Simulation summary

hydroxylated α-Al2O3(0001), with 15.3 bridging OH per nm², loss peak (mostly the umbrella of CH3 bonded to Si) in the infrared difference spectrum (after less before, reacting groups only, field normal to the surface, 20 cm-1 line width) of the step O-SiMe3* + AlMe3 → O-AlMe2* + SiMe4 (earlier: SiMe3(NMe2) binds at O-H and loses NMe2 as HNMe2), 1.4 nm² cell / r²SCAN+rVV10 (remark: not checked against measurements; the product may have lower forms) / IR intensity loss per cell (equivalent single line of the same peak height) 6.4 km/mol
dissociation of adsorbed Si3H8 into adsorbed SiH3SiHSiH3 and H on Br-covered, Si-terminated tetragonal WSi2(112) (6.4 Br nm⁻²), 1.24 nm² surface supercell / RPBE//rev-vdW-DF2 (remark: the layer has a lower arrangement that the search missed; the surface itself rearranges; the layer rearranges into a higher form than its reference, and a lower one may exist) / transition-state level on the energy profile, with the gas-phase reactant as zero 2.34 eV / transition-state destabilization relative to the clean surface, both energies referenced to the gas (positive = less stable) 1.64 eV
a-Si2N2O slab carrying 1.7 NH2, 3.4 OH and 3.4 NH per nm² of surface, etch step (*O)Si(OH)3 + H2O(g) → *OH + Si(OH)4(g) (H2O breaking the last Si-O back bond; once the site has reacted with 2 H2O), initial d(Si-O) = 1.62, 1.63, 1.63, 1.68 Å at the reacting Si, 1.68 Å bond broken, cell area 1.18 nm² / r²SCAN+rVV10 (remark: its edge-sharing tetrahedra may be unusually reactive; one patch of a glass that a learned potential made; one site of one small amorphous model; the product has a lower form; the surface is metastable, as it has a lower form) / final-state length of the newly formed O–H bond 0.97 Å
second saddle point on the aqueous H2O2 oxidation pathway of the Si-Si bond of Si(SiH3)(OH)2-SiH3, a silicon cluster model, 6 further explicit waters, etchant at 1 mol/L, multistep oxidation; at this point: Si-O forms, Si-Si breaks, O-O breaks and H transfer / B3LYP-D4/C-PCM / length of the Si–Si bond to the leaving group 2.447 Å / magnitude of the imaginary frequency ν‡ 462 cm-1
CHCCH* dissociation into CHC* and CH* on Ir(100) / optB88-vdW//rev-vdW-DF2 (remark: the same calculation in rev-vdW-DF2 missed its lab check) / energy barrier for the surface reaction from the adsorbed initial state 1.04 eV
insertion reaction RuCl2(CO)3 + SiCl2 → Ru(SiCl3)Cl(CO)3 in the gas phase / transition-state theory with Eckart tunneling on ωB97M-V//ωB97X-D3(BJ) (ωB97X-V for some structures) (remark: this method missed its lab check on rates; in ωB97M-V at 300 °C it's limited by collisions, so only an upper bound; overstated, as the saddle lies below the reactants; may be far slower at low pressure) / high-pressure-limit log₁₀(reaction efficiency per collision) at 100 °C 0.0 / high-pressure-limit log₁₀(reaction efficiency per collision) at 200 °C 0.0 / high-pressure-limit log₁₀(reaction efficiency per collision) at 300 °C 0.0 / high-pressure-limit log₁₀(reaction efficiency per collision) at 400 °C 0.0
Hf0.5Zr0.5O2 in the antipolar Pbca structure, dual-substituted on the cation sublattice with 3.12% Ca and 3.12% W, zero stress, one Hf15Zr15CaWO64 special quasirandom structure (SQS) / r²SCAN+rVV10 / average Bader charge per Ca atom 1.58 e / average Bader charge per Hf atom 2.73 e / average Bader charge per Zr atom 2.69 e / average Bader charge per W atom 3.14 e / average Bader charge per O atom -1.34 e
Si-Si bond cleavage in Si(SiH3)F2-SiH3 (a cluster model of silicon) by HF2⁻ in aqueous solution, explicit solvation by 2 further H2O, 1 mol dm⁻³ etchant, by an associative mechanism / DLPNO-CCSD(T)/CBS//B3LYP-D4 plus ωB97M-V/SMD solvation (remark: this method missed its lab check; in ωB97M-V/SMD it lies below a neighboring minimum, so is no barrier from that side) / G_rel of the 1st TS (forming Si–F bond, 25 °C, zero at separated reactants) 25.3 kJ/mol / ΔG of TS3 vs. separated reactants (Si-O bond forming, 3 H transfers, 25 °C) 61.4 kJ/mol
hexagonal lanthanum(III) oxide, chromium at the lanthanum position (CrLa), charge -2, spin 5/2, about C1 symmetry, nucleus: Cr with 2 O at 2.03 Å, part of the defect and with the most spin / DFT-HSE06 (remark: transition-metal guests' couplings missed their lab check; this charge is never the stable one; the ground state is unsure; the orbital term is left out, and may be large) / smallest-magnitude principal HFCC A_ii(⁵³Cr) -17.6 MHz / ⁵³Cr principal hyperfine coupling constant (intermediate in magnitude) -18.9 MHz / ⁵³Cr hyperfine tensor eigenvalue with the largest absolute value -20.9 MHz / core-electron part of the ⁵³Cr isotropic HFCC 45.7 MHz
gaseous Nb(SH)3, name: tris(sulfanyl)niobium / B2GP-PLYP-D3(BJ)//ωB97X-D3(BJ) (remark: not checked against measurements; the neutral has a lower form; this method's vertical and adiabatic electronic energies are in an impossible order, so at least one is poor) / EA_ad (rearranged anion structure) 3.29 eV
a-InGaZnO (In:Ga:Zn = 2:3:1), O atom (bonded to 2 In and 1 Ga; 3.51 Å from the defect) at an O vacancy (charge +2; the missing O was bonded to 1 In, 1 Ga and 1 Zn; nearest metals Zn at 1.7 Å, Ga at 1.9 Å, In at 2.3 Å, Ga at 3.5 Å and Ga at 3.8 Å) / DFT-r2SCAN (remark: such values missed their lab check; a learned potential made the glass) / ¹⁷O C_Q 4.86 MHz / η_Q 0.70
the reaction SiI3CH3* → CH3* + SiI3* on Mo/Si-terminated tetragonal MoSi2(110) / harmonic transition-state theory on optB88-vdW//rev-vdW-DF2 (remark: the same calculation in rev-vdW-DF2 missed its lab check on barriers; a much lower path may exist) / log10 of the forward rate constant in s⁻¹ at 200 °C -5.7 / log10 of the forward rate constant in s⁻¹ at 300 °C -2.3 / log10 of the forward rate constant in s⁻¹ at 400 °C 0.1 / log10 of the reverse reaction rate per site in s⁻¹ at unit coverages and 300 °C 0.8 / log10 γ at 300 °C, γ = reaction probability per gas-surface collision 0.0
gaseous GaH2(OH), name: dihydrido(hydroxo)gallium / binary-encounter-Bethe (BEB) theory on G0W0 levels//ωB97X-D3(BJ) (remark: not checked against measurements) / total electron-impact ionization cross section at 12 eV 0.0698 Å² / total electron-impact ionization cross section at 15 eV 0.716 Å² / total electron-impact ionization cross section at 20 eV 1.97 Å² / total electron-impact ionization cross section at 30 eV 3.72 Å² / total electron-impact ionization cross section at 50 eV 5.35 Å² / total electron-impact ionization cross section at 70 eV 5.83 Å²
SiGe (space group F-43m) doped with 7.3×10²⁰ cm⁻³ Be occupying 3.12% of the Ge sublattice, atomically ordered alloy, neutral dopants on a regular lattice, r2SCAN cell of the dopant-free crystal, SOC off / HSE06 on r²SCAN geometries (remark: not checked against measurements) / ε_v − ε_F 0.433 eV / energy difference between the conduction band edge and the Fermi level (E_c − E_F) 1.391 eV
hexagonal gallium(III) nitride, complex of boron at the gallium position and manganese at the gallium position (BGa–MnGa), charge +2, spin 1, about Cs symmetry, nucleus: Ga with 4 N at 1.93 to 2.02 Å, 3.2 Å from the atom with the most spin, mean of 2 alike / DFT-HSE06 (remark: the isotropic part lacks core polarization) / gallium-69 contact hyperfine constant 20.5 MHz / dipolar hyperfine coupling T(⁶⁹Ga) (A∥ = A_iso + 2T) 1.51 MHz
rhombohedral yttrium oxyfluoride, cobalt at the yttrium position (CoY) / DFT-r2SCAN / number of singly occupied orbitals in the +1 charge state 5 / number of singly occupied orbitals in the 0 charge state 4 / number of singly occupied orbitals in the -1 charge state 3 / number of singly occupied orbitals in the -2 charge state 2 / number of singly occupied orbitals in the -3 charge state 1 / on-site magnetic moment of Co in the +1 charge state, integrated over the PAW sphere 3.15 Bohr magnetons
amorphous Ga-Zn mixed oxide with a molar Ga-to-Zn ratio of 1:5, Zn atom (bonded to 4 O; 2.43 Å from the defect) at interstitial H (charge -1; as a hydroxyl; nearest metals Zn at 2.4 Å, Zn at 2.5 Å, Zn at 2.5 Å, Zn at 2.8 Å and Zn at 3.1 Å) / DFT-r2SCAN (remark: such values missed their lab check; a learned potential made the glass; it may ionize in a larger cell; metals trap two of the electrons, and in HSE06 such forms are almost never as stable as charge +1) / ⁶⁷Zn NQCC (C_Q) -12.7 MHz / η_Q 0.53
a bilayer of GaSe-type Ga2SSe (Se-Ga-Ga-S from the bottom) on HfS2 in AbC CaaC stacking, sites lettered from the bottom, anions in capitals, strained to a common lattice / HSE06-D3(BJ) on r²SCAN+rVV10 geometries (remark: not checked against measurements; sensitive to the layer spacing, which this method didn't relax) / energy relative to AbC AbbA stacking 105.23 meV per unit cell
cubic boron arsenide, hydrogen interstitial defect (H_i), M_tot = 0 μ_B at q = +1, M_tot = 1 μ_B at q = 0 / DD-r²SCAN (remark: from an extrapolated curve; such barriers missed their lab check, and real ones can be far lower) / classical electron capture barrier at charge +1 from the configuration coordinate diagram 0.76 eV
the reaction Al(C2H5)2* + CuI* → Al(C2H5)2I* + Cu* on Al/Cu-terminated θ-CuAl2(101) / harmonic transition-state theory on rev-vdW-DF2 (remark: this method missed its lab check on barriers; a bond is so stretched that an adsorbate may be little more than its pieces) / log10 of the reverse reaction rate per site in s⁻¹ at unit coverages and 300 °C 9.3
α-quartz SiO2(0001) with 9.7 geminal SiOH/nm², band of the Si-O stretch of OH bonded to Si (the lower in wavenumber of 2 such; one mode per cell) at the reacting site after the step O-H* + SiMe3(NMe2) → O-SiMe3* + HNMe2, 1.4 nm² supercell / DFT-PBEsol (remark: not checked against measurements; the product may have lower forms; less sure, as it couples to atoms that were held; rough, from few k-points) / infrared intensity per cell, sum of the two in-plane polarizations 400 km/mol
a-InGaZnO (In:Ga:Zn = 3:1:1), In atom (bonded to 5 O at 2.06 to 2.41 Å), quenched structure 7, no defects / r²SCAN with semicore states (remark: such values missed their lab check, which had only other elements; a learned potential made the glass; the sign means little, as η is near 1) / C_Q(¹¹⁵In) -250 MHz
zinc-blende gallium(III) arsenide, complex of magnesium at the gallium position and sulfur at the arsenic position (MgGa–SAs), most stable geometry for each charge state / DD-r²SCAN / lowest principal elastic dipole moment at charge 0 (positive sign: defect expands the lattice) 1.0 eV / middle principal value of the elastic dipole tensor P_ij at q = 0 (positive = expands the crystal) 1.3 eV / largest eigenvalue of the defect force-dipole tensor at charge 0 (positive when the defect expands the lattice) 1.3 eV
bond scission in Al(C2H5)3* to give Al(C2H5)2* and C2H5* on Al-terminated Al3Ti(110) with a pre-existing Cl adlayer of 10.0 atoms per nm², 1.4 nm² surface supercell / harmonic transition-state theory on RPBE//rev-vdW-DF2 (remark: the surface itself rearranges; the layer has a lower arrangement that the search missed; may include a further rebuilding of the surface; no saddle was found on the path; may be too fast, as any rise to the separated fragments isn't counted; the reactant is unbound in this method, so this means little) / log10 of the forward rate constant in s⁻¹ at 200 °C 10.1 / log10 of the forward rate constant in s⁻¹ at 300 °C 11.0 / log10 of the forward rate constant in s⁻¹ at 400 °C 11.6